Q: What does BEEF-vdW give for Ge substituting for Ga (site 3 of 4) in CdGa5Al5O16 (space group Cm) (1 in 5) (remark: doubtful)?
A: The total spin magnetic moment of the cell is 0.122 μ_B and the maximum spin magnetic moment on a single atom is 0.048 μ_B.

Task: estimate the r2SCAN result for Sb_Te in trigonal Sr2TeI2 (space group P-3m1) (1 in 7).
Answer: total spin magnetic moment of the cell 1 μ_B and maximum spin magnetic moment on a single atom 0.520 μ_B

Q: What does r²SCAN+rVV10 give for Sb_Mo (site 2 of 2) in hexagonal VMo3S6Se2 (space group P-6m2) (1 in 9) (remark: doubtful: the moment doesn't fit the electron count, so bands are partly filled on this k-mesh)?
A: The total spin magnetic moment of the cell is 2.994 μ_B and the maximum spin magnetic moment on a single atom is 1.060 μ_B.

Q: What does HSE12s give for Pd substituting for Ru in Ru2Co (space group P-3m1) (1 in 18) (remark: doubtful)?
A: The total spin magnetic moment of the cell is 33.33 μ_B.

Task: estimate the PBEsol result for a neutral N vacancy (next to 1 Al and 3 Sc) in Sc2Ga3Al3N8 (space group Pm) (32-atom cell) (remark: doubtful: two programs disagree under PBEsol).
Answer: total spin magnetic moment of the cell 0.999 μ_B

Q: What does r2SCAN give for In_Sn in a sheet of SnO2 (1 in 12)?
A: The total spin magnetic moment of the cell is 1 μ_B and the maximum spin magnetic moment on a single atom is 0.127 μ_B.

Q: What does AM05 give for Cr_Ga in NaCl-type GaN (1 in 27)?
A: The total spin magnetic moment of the cell is 3 μ_B and the maximum spin magnetic moment on a single atom is 2.825 μ_B.

Q: What does PBEsol give for Ag substituting for Mg (site 2 of 6) in Mg3ZnO4 (space group R3m) (5.56% Ag)?
A: The total spin magnetic moment of the cell is 1 μ_B and the maximum spin magnetic moment on a single atom is 0.351 μ_B.

Task: estimate the PBEsol result for P_Ge in half-Heusler CoVGe (1 in 8) (remark: doubtful).
Answer: total spin magnetic moment of the cell 0.205 μ_B and maximum spin magnetic moment on a single atom 0.067 μ_B

Q: What does MS-PBEl give for Vac_Zn[0] (site 3 of 3) in orthorhombic Zn5Mg2O7 (space group Imm2) (28-atom cell)?
A: The total spin magnetic moment of the cell is 2 μ_B and the maximum spin magnetic moment on a single atom is 0.342 μ_B.

Task: estimate the TASK result for Vac_B[0] (site 2 of 2) in rhombohedral Al3ErB4O12 (space group R32) (40-atom cell).
Answer: total spin magnetic moment of the cell 9 μ_B and maximum spin magnetic moment on a single atom 2.918 μ_B

Q: What does r²SCAN+rVV10 give for H_O (6-fold site) in tetragonal perovskite HfSrO3 (1 in 18) (remark: doubtful: the moment doesn't fit the electron count, so bands are partly filled on this k-mesh)?
A: The total spin magnetic moment of the cell is 0.707 μ_B and the maximum spin magnetic moment on a single atom is 0.056 μ_B.

Task: estimate the r²SCAN+rVV10 result for Bi_S (site 1 of 3) in hexagonal AlLa3BeS7 (space group P63) (1 in 28).
Answer: total spin magnetic moment of the cell 1 μ_B and maximum spin magnetic moment on a single atom 0.188 μ_B

Q: What does DD-RSH-CAM give for Si_P (site 1 of 2) in tetragonal Al4P2AsSb (space group I-4) (1 in 8) (remark: doubtful)?
A: The total spin magnetic moment of the cell is 1 μ_B.

Q: What does r2SCAN give for B_i[0] in tetragonal CrBO4 (space group I-4) (30-atom cell)?
A: The total spin magnetic moment of the cell is 8 μ_B and the maximum spin magnetic moment on a single atom is 2.940 μ_B.

Task: estimate the PBEsol+SOC result for Cr_Pd (site 2 of 3) in vysotskite (PdS) (space group P42/m) (1 in 16).
Answer: total spin magnetic moment of the cell 3.927 μ_B, maximum spin magnetic moment on a single atom 3.376 μ_B and largest single-atom μ_orb (magnitude) 0.024 μ_B

Q: What does LDA give for Sb_Ge in orthorhombic GeClBr (space group Pmn21) (1 in 8)?
A: The total spin magnetic moment of the cell is 0.926 μ_B and the maximum spin magnetic moment on a single atom is 0.438 μ_B.

Q: What does TASK give for As_i[0] in monoclinic AsNbO4 (space group P21) (24-atom cell)?
A: The total spin magnetic moment of the cell is 1 μ_B and the maximum spin magnetic moment on a single atom is 0.415 μ_B.

Task: estimate the BEEF-vdW result for B_Si in ZnSiO3 ilmenite (1 in 8).
Answer: total spin magnetic moment of the cell 0.999 μ_B and maximum spin magnetic moment on a single atom 0.194 μ_B

Task: estimate the TASK result for Bi substituting for Si (6-fold site) in BaSi4O9 (space group P-6c2) (1 in 8).
Answer: total spin magnetic moment of the cell 0.991 μ_B, maximum spin magnetic moment on a single atom 0.230 μ_B and median photon energy of the optical transitions 13.33 eV

Q: What does r²SCAN+rVV10 give for Vac_Mg[0] in orthorhombic MoMgO4 (space group Cmcm) (36-atom cell)?
A: The total spin magnetic moment of the cell is 2 μ_B and the maximum spin magnetic moment on a single atom is 0.522 μ_B.

Task: estimate the PBEsol result for Ti_Sc (site 1 of 3) in rhombohedral Sc2S3 (space group R-3) (1 in 12).
Answer: total spin magnetic moment of the cell 1 μ_B and maximum spin magnetic moment on a single atom 0.476 μ_B

Task: estimate the r2SCAN result for Vac_La[0] in cubic Fe2La (space group Fd-3m) (24-atom cell) (remark: doubtful).
Answer: total spin magnetic moment of the cell 33.85 μ_B

Q: What does r2SCAN give for Mo_La[0] in monoclinic MoLa2O6 (space group P21/c) (36-atom cell)?
A: The total spin magnetic moment of the cell is 3 μ_B.

Task: estimate the LAK result for C_O (6-fold site) in tetragonal ZrBaO3 (space group I4/mcm) (16.7% C).
Answer: total spin magnetic moment of the cell 2 μ_B and maximum spin magnetic moment on a single atom 0.755 μ_B

Q: What does optB88-vdW give for Te_P in a sheet of AlLiP2S6 (1 in 8)?
A: The total spin magnetic moment of the cell is 1 μ_B and the maximum spin magnetic moment on a single atom is 0.373 μ_B.

Q: What does r2SCAN give for Al_Ti in cubic TiSiO4 (space group F-43m) (1 in 4)?
A: The total spin magnetic moment of the cell is 1 μ_B and the maximum spin magnetic moment on a single atom is 0.120 μ_B.

Q: What does HSE12 give for a neutral Al vacancy (site 4 of 5) in Ga2Al5As4Sb3 (space group R3m) (42-atom cell) (remark: doubtful: the moment doesn't fit the electron count, so bands are partly filled on this k-mesh)?
A: The total spin magnetic moment of the cell is 2 μ_B and the maximum spin magnetic moment on a single atom is 0.294 μ_B.

Task: estimate the optB88-vdW result for Ti_Mg in zinc-blende MgSe (1 in 27).
Answer: total spin magnetic moment of the cell 1.996 μ_B and maximum spin magnetic moment on a single atom 1.540 μ_B

Q: What does LDA give for S substituting for Cl (next to 1 Mg and 2 Mn) in a sheet of Mg2MnCl6 (1 in 18)?
A: The total spin magnetic moment of the cell is 14 μ_B and the maximum spin magnetic moment on a single atom is 4.372 μ_B.

Q: What does r²SCAN+D3(BJ) give for Sb_C in trigonal silver fulminate (AgNCO) (1 in 6)?
A: The total spin magnetic moment of the cell is 1 μ_B and the maximum spin magnetic moment on a single atom is 0.323 μ_B.

Q: What does PBEsol give for Pd_Ag in cubic AgBC4N4 (space group P-43m) (1 in 4)?
A: The total spin magnetic moment of the cell is 1 μ_B and the maximum spin magnetic moment on a single atom is 0.693 μ_B.